{"compound": "the gas-phase protolysis Ta(OH)3Cl2 + H2O → Ta(OH)4Cl + HCl", "method": "PBE0-D3(BJ)//ωB97X-D3(BJ)", "remark": "the same calculation in ωB97M-V missed its lab check on transition metals' reaction enthalpies", "reaction enthalpy at 298 K [kJ/mol]": 13.9}
{"compound": "orthorhombic Hf₀.₅Zr₀.₅O₂ capacitor with TiN(111) electrodes and an excess of 5.6 oxygen atoms per nm²", "system": "added O atom (bonded to 1 Hf at 2.04 Å and 3 Ti at 2.13 to 2.15 Å; 1.2 Å outside the electrode's outer plane that the polarization points towards) at interstitial O (1.2 Å outside the electrode's outer plane that the polarization points towards) in a stack", "method": "LAK ΔSCF on r2SCAN geometries", "remark": "atoms' shifts narrowly missed their lab check; one small model of the interface; the oxide has a head-to-head domain wall; includes a wider rearrangement of the stack; atoms move off their sites; the shift's zero is unsure by a few tenths of an eV", "core-level O 1s binding-energy shift (relative to the mean line 3 to 5.5 Å from the metal in the orthorhombic Hf0.5Zr0.5O2 without the defect) [eV]": -0.34}
{"compound": "capacitor stack at 0 V (film: wurtzite Ga₀.₆₇Sc₀.₃₃N (0001), both electrodes: Hf (0001))", "system": "single-domain film of 8 cation layers, zigzag-chain ordering of the minority cation, hcp Hf coherently strained to the film", "method": "LDA on r2SCAN+rVV10 geometries", "remark": "not checked against measurements; an interface reacted; rough, as the potential in the film isn't linear", "out-of-plane electric field in the film (negative if it opposes the polarization) [MV/cm]": 2.0}
{"compound": "monoclinic ZrO₂", "system": "F substitutional on O adjacent to an Y substitutional on Zr, charge +1, spin 1/2, on the O site with 3 Zr at a mean 2.09 Å, about C1 symmetry, nucleus: Y with 6 O at 2.17 to 2.40 Å and 1 F at 2.23 Å, part of the defect, 2.4 Å from the atom with the most spin", "method": "PBEsol on HSE06 geometries", "net spin on the atom (in its Voronoi cell) [electrons]": -0.001}